Computed values

Sc₃NiSi₃ (C2/m, monoclinic) (structure optimized with r2SCAN, axes chosen so that c > a > b) was studied in HSE06 + Boltzmann transport with a constant mean free path (remark: the same calculation in r2SCAN missed its lab check), where its apparent carrier density from the size of the mean Hall coefficient at 295 K equals 1.35 ×10²² cm⁻³ and its Hall mobility at 295 K per nm of mean free path equals 1.86 cm²/(V s).

Within r²SCAN + Boltzmann transport with a constant mean free path, Cs₅Cd₂Tl₁₁ (Amm2, orthorhombic) (r2SCAN-relaxed structure, a < c < b) (remark: this method missed its lab check; so anisotropic that a polycrystal's value can lie far from the mean) is found to have an apparent carrier density from the size of the mean Hall coefficient at 295 K of 0.0691 ×10²² cm⁻³ and a Hall mobility at 295 K per nm of mean free path of 14.4 cm²/(V s).

Within HSE06 + Boltzmann transport with a constant mean free path, CaRhIn (Pnma) (r2SCAN structure, axes b < a < c) (remark: the same calculation in r2SCAN missed its lab check) is found to have an apparent carrier density from the size of the mean Hall coefficient at 295 K of 2.11 ×10²² cm⁻³ and a Hall mobility at 295 K per nm of mean free path of 2.00 cm²/(V s).

YZn5 (P6/mmm) (r2SCAN structure) was studied in PBEsol + Boltzmann transport with a constant mean free path (remark: the same calculation in r2SCAN missed its lab check), where its apparent carrier density from the size of the mean Hall coefficient at 295 K equals 2.87 ×10²² cm⁻³ and its Hall mobility at 295 K per nm of mean free path equals 1.55 cm²/(V s).

Within HSE06 + Boltzmann transport with a constant mean free path, B2 LuRh (r²SCAN geometry) (remark: the same calculation in r2SCAN missed its lab check; the mean Hall coefficient's sign depends on the scattering that is assumed) is found to have an apparent carrier density from the size of the mean Hall coefficient at 295 K of 12.0 ×10²² cm⁻³ and a Hall mobility at 295 K per nm of mean free path of 0.320 cm²/(V s).

Within LAK + Boltzmann transport with a constant mean free path, L12 Al₃Zr (r²SCAN geometry) (remark: the same calculation in r2SCAN missed its lab check) is found to have an apparent carrier density from the size of the mean Hall coefficient at 295 K of 2.54 ×10²² cm⁻³ and a Hall mobility at 295 K per nm of mean free path of 2.51 cm²/(V s).

Within PBEsol + Boltzmann transport with a constant mean free path, delta-Pd2Al3 (P-3m1) (r2SCAN structure) (remark: the same calculation in r2SCAN missed its lab check) is found to have an apparent carrier density from the size of the mean Hall coefficient at 295 K of 2.82 ×10²² cm⁻³ and a Hall mobility at 295 K per nm of mean free path of 1.56 cm²/(V s).

Within r²SCAN + Boltzmann transport with a constant mean free path, Nb2InC MAX phase (P63/mmc) (r2SCAN structure) (remark: this method missed its lab check) is found to have an apparent carrier density from the size of the mean Hall coefficient at 295 K of 6.82 ×10²² cm⁻³ and a Hall mobility at 295 K per nm of mean free path of 0.621 cm²/(V s).